Computed values

Crystal  Case  Functional  Longest carbon-carbon bond length in the adsorbate [Å]  Length of the longest Co-N bond within the adsorbed species [Å]  Length of the longest C-N bond within the adsorbed species [Å]
Co(iPr-dad)2 adsorbed on Si-terminated CoSi2(111) precovered with 0.7 iPr-dad per nm²  1.49 nm² cell, iPr-dad: 1,4-diisopropyl-1,4-diazabutadiene  rev-vdW-DF2  1.53  1.90  1.47